Calculated properties

Within RPBE+D3(BJ), a two-dimensional crystal of ordered GaSe0.5S0.5 (space group R3m, no. 160) (3 layers) (remark: doubtful) is found to have a conduction band minimum below the vacuum level of 4.33 eV. Within HSE06@PBE, Na2Zn2S3 (010) (space group P21/c, no. 14) (10.6 Å film) is found to have a conduction band minimum below the vacuum level of 2.32 eV. Within PBE0@PBE, a two-dimensional crystal of delta-gallium monoselenide (space group P63mc, no. 186) (1 layer) is found to have a conduction band minimum below the vacuum level of 3.13 eV. In experiments on GaSe (phase not stated), the electron affinity is 3.35 eV. Within PBEsol, In2AlAs3 (100) (space group I-4m2, no. 119) (4.2 Å film) is found to have a conduction band minimum below the vacuum level of 3.69 eV. Within PBE, the neutral point defect V_Te (next to 1 Bi and 2 Sc) in a sheet of BiScSeTe2 (20-atom cell) (remark: doubtful) is found to have a conduction band minimum below the vacuum level of 4.66 eV. Within HSE06@PBE, the (110) surface of LiGaS2 (space group I-42d) (6.0 Å film) is found to have a conduction band minimum below the vacuum level of 3.15 eV. Within LDA, P substituting for S (next to 1 Sn and 2 Zr) in a sheet of ZrSn2S6 (8.33% P) is found to have a conduction band minimum below the vacuum level of 6.06 eV. Within HSE06@PBE, a two-dimensional crystal of ordered MoTe1.5S0.5 (space group Cm, no. 8) (3 layers) (remark: doubtful) is found to have a conduction band minimum below the vacuum level of 3.34 eV. A sheet of GeSb2Se4 (space group R3m) (1 layer) was studied in LDA (remark: doubtful), where its conduction band minimum below the vacuum level equals 4.79 eV. The (110) surface of sinoite (disilicon dinitride oxide) (9.4 Å film) was studied in PBEsol, where its conduction band minimum below the vacuum level equals 3.09 eV. Pb3Se2Te (010) (space group C2/m, no. 12) (20.2 Å film) was studied in r²SCAN, where its conduction band minimum below the vacuum level equals 4.18 eV. The (11-20) surface of BaHfO2 (space group R3m) (7.4 Å film) was studied in PBE, where its conduction band minimum below the vacuum level equals 2.22 eV. Within PBEsol, the (010) surface of Al2B2As3Sb (space group Cm) (9.3 Å film) is found to have a conduction band minimum below the vacuum level of 4.47 eV. Within revTPSS, a two-dimensional crystal of ordered In0.5Ga0.5Se (space group R3m, no. 160) (2 layers) (remark: doubtful) is found to have a conduction band minimum below the vacuum level of 4.27 eV. The (11-20) surface of wurtzite HgS (space group P63mc) (4.2 Å film) was studied in rSCAN, where its conduction band minimum below the vacuum level equals 4.12 eV. Within HSE06, PbSn4Te5 (110) (space group I4/mmm, no. 139) (12.9 Å film) is found to have a conduction band minimum below the vacuum level of 3.42 eV. CdAs (010) (space group Pbca, no. 61) (11.7 Å film) was studied in HSE06@PBE, where its conduction band minimum below the vacuum level equals 3.94 eV. Ruddlesden–Popper KLaTiO4 (100) (5.7 Å film) was studied in r²SCAN, where its conduction band minimum below the vacuum level equals 1.66 eV. A two-dimensional crystal of ordered SnS1.75Se0.25 (space group Pm, no. 6) (2 layers) was studied in optB88-vdW (remark: doubtful), where its conduction band minimum below the vacuum level equals 5.45 eV. The (11-20) surface of AlBN2 (space group P3m1) (10.0 Å film) was studied in PBEsol, where its conduction band minimum below the vacuum level equals 2.47 eV. The neutral point defect V_Zr in a sheet of zirconium disulphide (36-atom cell) was studied in PW91 (remark: doubtful), where its conduction band minimum below the vacuum level equals 5.12 eV. A (001)-cut slab of zinc tungsten oxide (about 7 Å thick) was studied in PBE, where its conduction band minimum below the vacuum level equals 5.38 eV. Within LDA, a two-dimensional crystal of PbPTe3 (space group R-3, no. 148) (1 layer) is found to have a conduction band minimum below the vacuum level of 4.32 eV. Within HSE06, the (110) surface of tiemannite (mercury(II) selenide) (4.3 Å film) is found to have a conduction band minimum below the vacuum level of 3.93 eV. The (010) surface of brookite TiO2 (space group Pbca) (4.6 Å film) was studied in PBE, where its conduction band minimum below the vacuum level equals 4.77 eV. In experiments on TiO2 (phase not stated), the electron affinity is 4.1 eV (from conduction band minimum versus vacuum). A (110)-cut slab of magnesium monoxide (about 12 Å thick, with Zn for the outermost Mg) was studied in PBEsol, where its conduction band minimum below the vacuum level equals 4.48 eV. Sc2GaN3 (10-10) (space group P-3m1, no. 164) (8.1 Å film) was studied in PBEsol, where its conduction band minimum below the vacuum level equals 3.46 eV. CsCl-type caesium hydride (110) (space group Pm-3m, no. 221) (21.8 Å film) was studied in PBE, where its conduction band minimum below the vacuum level equals 0.77 eV. Within rev-vdW-DF2, a two-dimensional crystal of CdPbO2 (space group P4mm, no. 99) (1 layer) (remark: doubtful) is found to have a conduction band minimum below the vacuum level of 2.75 eV. Within LDA, SnSi2Ge3 (010) (space group Imm2, no. 44) (6.0 Å film, hydrogen-capped) is found to have a conduction band minimum below the vacuum level of 3.48 eV. Within LDA, a two-dimensional crystal of Bi2Te2Se (space group R-3m, no. 166) (2 layers) is found to have a conduction band minimum below the vacuum level of 4.66 eV. Within PBE+D3(BJ), a two-dimensional crystal of monoclinic gallium monotelluride (space group C2/m, no. 12) (1 layer) is found to have a conduction band minimum below the vacuum level of 3.53 eV.